## a Σ5(210) grain boundary in Cu with C in hole 3, in a 2-fold cell
r2SCAN (our DFT code, on a learned potential's structure, coarse mesh) results
E_seg per defect: -0.91 eV
grain boundary formation energy: 0.49 J/m2

## Ru grain boundary on (20-21) with interstitial hole 1 occupied by O
DFT (r2SCAN) results
E_seg per defect: -1.24 eV
grain boundary formation energy: 0.19 J/m2
excess volume per unit grain boundary area: 0.386 angstrom
specific resistance: 0.823 fΩ m²

## Σ9(114) Cu GB + S_Cu (loose site)
HSE06 (our DFT code, on a learned potential's structure, coarse mesh) results
E_seg per defect: 0.11 eV
grain boundary formation energy: 0.67 J/m2

## a Σ3(111) grain boundary in Mo with C in hole 3, in a 2-fold cell
DFT (r2SCAN) results
E_seg per defect: -1.04 eV
grain boundary formation energy: 1.58 J/m2
excess volume per unit grain boundary area: 0.464 angstrom
specific resistance: 0.885 fΩ m²

## (20-21) grain boundary in ruthenium with sulfur filling interstice 1 and nitrogen replacing the host atom at the open site
r2SCAN (our DFT code, on a learned potential's structure, mesh ang: 32) results
E_seg per defect: -0.96 eV
grain boundary formation energy: -0.25 J/m2

## Ru grain boundary on (10-13) with its loosely packed Ru atom replaced by S
LDA (Quantum ESPRESSO, on a learned potential's structure, mesh ang: 32) results
E_seg per defect: -0.72 eV
grain boundary formation energy: 0.35 J/m2

## a Σ3(112) grain boundary in Rh with S in hole 1 and Cl in hole 3
PET-MAD (a learned potential) results
E_seg per defect: -1.07 eV
grain boundary formation energy: -1.08 J/m2
excess volume per unit grain boundary area: 2.36 angstrom

## Σ7(123) grain boundary of Cu with one O atom added in cavity no. 2
r2SCAN (VASP, on a learned potential's structure, cutoff ev: 450, mesh ang: 32) results
E_seg per defect: -0.9 eV
grain boundary formation energy: 0.37 J/m2

## a Σ11(332) grain boundary in Ir with Cl for its roomy atom and Cl for its tight atom
r2SCAN (VASP, on a learned potential's structure, coarse mesh) results
E_seg per defect: -2.72 eV

## a Σ13(320) grain boundary in Rh with S in hole 1 and Si for its roomy atom and P for its tight atom
r2SCAN (our DFT code, on a learned potential's structure, grain ang: 15, mesh ang: 45, relaxed ang: 10) results
E_seg per defect: -1.17 eV
grain boundary formation energy: -0.59 J/m2

## Ru (10-13) GB with C interstitials at sites 1 and 3
DFT (r2SCAN) results
E_seg per defect: -0.83 eV
grain boundary formation energy: -0.4 J/m2
excess volume per unit grain boundary area: 0.538 angstrom
specific resistance: 0.663 fΩ m²

## Σ5(210) boundary in molybdenum containing a roomy-site vacancy and sulfur in interstice 2
r2SCAN (our DFT code, on a learned potential's structure, mesh ang: 32) results
E_seg per defect: -3.07 eV

## molybdenum Σ17(530) grain boundary, configuration 2, with one atom removed from the large-volume site and one from the small-volume site
r2SCAN (our DFT code, on a learned potential's structure, mesh ang: 32) results
E_seg per defect: -3.20 eV
grain boundary formation energy: 2.084 J/m2